Simulation summary

Ga7 In1 S2 Se6 in P3m1, -1% uniaxial strain along [11-20]
functional: rVV10
V/N: 25.3 Å³ per atom